DFT (r2SCAN) gives the (100) Ir3Sn7 surface (No. 229) (terminated by half a plane of Sn, with IrSn4 beneath) a work function of 4.50 eV.